Within r²SCAN+SOC, the neutral hydrogen interstitial in Ti$_2$HfC$_2$N (I4mm) (30-atom supercell, referenced to the pure elements) (remark: doubtful: it includes the strain energy of another functional's geometry) is found to have a formation energy of 1.16 eV.
A neutral V vacancy (site 1 of 2) in V2CGe (R3m) (28-atom cell, from the pure elements) was studied in MACE-MPA-0 (machine-learned potential), where its formation energy equals 3.32 eV.
A neutral silicon self-interstitial in RhRu$_3$Y$_2$Si$_4$ (P-4m2) (30-atom supercell, referenced to the pure elements) was studied in DFT-PBEsol, where its formation energy equals 2.41 eV.
Within DFT (r2SCAN), neutral antisite platinum on the palladium sublattice in InPdPt (C2/m) (36-atom supercell, referenced to the pure elements) is found to have a formation energy of 0.16 eV.
Within r²SCAN+SOC, a neutral C vacancy in HfZrCS (R3m) (28-atom cell, from the pure elements) (remark: doubtful: it includes the strain energy of another functional's geometry) is found to have a formation energy of 3.75 eV.
A neutral O interstitial in Mg5Zn (P4/mmm) (54-atom cell, Zn-rich) was studied in hybrid DFT (HSE06) (remark: doubtful: it includes the strain energy of another functional's geometry), where its formation energy equals -4.02 eV.
Within r²SCAN+D3(BJ), neutral antisite niobium on the molybdenum sublattice in SnMoNb$_6$ (Pm-3) (32-atom supercell, referenced to the pure elements) is found to have a formation energy of 0.05 eV.
A neutral cobalt-site vacancy in SnCoFe$_2$N (P4/mmm) (30-atom supercell, referenced to the pure elements) was studied in PET-OMat-S (machine-learned potential), where its formation energy equals -0.01 eV.